Calculated properties

Within rev-vdW-DF2, a bilayer of GaSe-type Ga2SSe (S-Ga-Ga-Se from the bottom) on HfS2 in AbC BaaB stacking (sites lettered from the bottom, anions in capitals, strained to a common lattice) (remark: not checked against measurements; sensitive to the choice of valence shells) is found to have an energy relative to AbC AccA stacking of 10.15 meV per unit cell and an interlayer distance between facing atomic planes of 3.092 Å.
Within PBE0-D3(BJ)//ωB97X-D3(BJ), the gas-phase ligand exchange SiHCl3 + Si(CH3)3(N(CH3)2) → SiCl3N(CH3)2 + SiH(CH3)3 (remark: not checked against measurements) is found to have a reaction enthalpy ΔH_r (298 K) of -20.6 kJ/mol.
Within DD-r2SCAN, a Cl-for-O substitution (ClO) in m-ZrO2 (on the O site with 3 Zr neighbours at a mean 2.09 Å, net spin 0 μB at charge +3 and 1 μB at charge +2, in a metastable form at charge +2) (remark: it has rearranged away from the named sites; the same atoms are lower as another defect; one charge is never the lowest (negative U)) is found to have a transition level ε(+2/+3) measured from the VBM of 0.88 eV and a transition level ε(+2/+3) measured down from the CBM of 5.13 eV.
the V(111)/w-AlN(0001)/V(111) capacitor in short circuit (8 cation planes thick, bcc V strained to fit the film, abrupt single-domain model) was studied in r2SCAN+rVV10 (remark: this method missed its lab check; an electrode reconstructed; includes any change in the interface's bonding), where its ΔΦ_B for electrons (P away from electrode − P toward electrode) equals 0.24 eV and its λ_eff equals 0.008 Å.
An In atom (bonded to 3 O at 2.08 to 2.16 Å and 1 N at 2.16 Å; bonded to the added N; 6.0 Å into the amorphous InGa3Zn2O8 from the other interface) at an O vacancy with added N (charge -1; 6.2 Å into the amorphous InGa3Zn2O8 from the interface) in a stack of amorphous HfO2 film on amorphous InGa3Zn2O8 was studied in HSE06 (remark: one small model of the interface; includes a wider rearrangement of the stack), where its IAO-derived net atomic charge q(In) in the ground state equals 1.16 e.
An O atom (bonded to 2 In and 1 Zn; 3.63 Å from the defect) at an O vacancy holding one H (charge +1; as H on metal; the missing O was bonded to 3 In; nearest metals In at 2.0 Å, In at 2.3 Å, In at 2.3 Å, Zn at 3.0 Å and In at 3.4 Å) in amorphous In-Zn oxide (In:Zn = 5:1) was studied in r2SCAN (remark: not checked against measurements; a learned potential made the glass; without the cell's charged background, about 0.2 eV higher per unit of positive charge; with the core hole its sign may differ), where its initial-state O 1s core-level shift (CLS) from the mean O binding energy in the defect-free film equals 0.25 eV and its initial-state ΔBE(O 1s) vs. the same atom without the defect equals -0.04 eV.
Within RPBE//r2SCAN+rVV10, the reaction O-H* + O-Sb(NMe2)2* → (O)2Sb(NMe2)* + HNMe2 (later ligand exchange; following O-H* + Sb(NMe2)3 → O-Sb(NMe2)2* + HNMe2; the grafted Sb is bonded to one O of the surface) on OH-terminated amorphous SiO2 (4.1 OH/nm²) (1.45 nm² cell) (remark: not checked against measurements; may be largely strain; one patch of a glass that a learned potential made) is found to have a ΔE to the non-interacting products (reaction energy) of 0.17 eV, an energy change of reaction up to the adsorbed products of 0.38 eV and an energy required to desorb the gaseous product of -0.21 eV.
A surface W atom (bonded to H and 10 W; level with the adsorbate-free surface's top heavy atom; one of 4 alike) beside the adsorbed product of the step SiH3* → SiH2* + H* (earlier: SiH4 dissociates at its bond to H) on clean (110) surface of tungsten (coverage 0.88 per nm²) was studied in r2SCAN ΔSCF on r2SCAN+rVV10 geometries (remark: its lab check passed, but had no case like this; the product may have lower forms), where its W 4f7/2 binding energy (referenced to the Fermi level, calibrated to one measured line) equals 31.17 eV, its E_B(W 4f7/2) − E_B(substrate W 4f7/2) equals -0.22 eV, its initial-state W 4f7/2 chemical shift referenced to the substrate signal equals -0.09 eV and its final-state term of ΔE_B(W 4f7/2) relative to the substrate peak equals -0.13 eV.
Within ωB97M-V//r2SCAN+rVV10, the reaction Sn(N2H4)* + N2H4(g) → Sn(N2H4)2* at a top Sn atom (originally bonded to 6 F) on SnF4(001) (1.65 nm² cell) (remark: not checked against measurements) is found to have a reaction energy of the ligand's uptake of -1.20 eV.
The etch reaction LaF3(s) + Htfac(g) → LaF2(tfac)(g) + HF(g) (tfac = trifluoroacetylacetonate) of bulk LaF3 (space group P-3c1) was studied in r2SCAN+rVV10, where its overall reaction energy, normalised to the number of atoms removed equals 4.15 eV.
Within r2SCAN, P on As's site at the Ga core of the 90° Shockley partial in GaAs (space group F-43m) (Burgers vector 1/6⟨112⟩, line along ⟨110⟩, glide plane (111), core structure: glide set, with the double-period reconstruction, one defect per 16.0 Å of line) (remark: this method missed its lab check in Si) is found to have a dislocation binding energy of the defect with charge 0, positive if attractive of 0.10 eV.
Within HSE06 ΔSCF on r2SCAN+rVV10 geometries, a Cl atom (in Cl3Si; bonded to Si; Cl-Si 2.07 Å; one of 2 alike) of the adsorbed product of the step Si2Cl6 → SiCl3* + SiCl3* (SiCl3 = trichlorosilyl) on bare wurtzite ZnO(10-10) surface (coverage 0.75 per nm²) (remark: not checked against measurements; the product may have lower forms) is found to have an E_B(Cl 2p3/2) − E_B(Cl 2p3/2, Cl bonded to Si in Si2Cl6 gas) of -1.94 eV.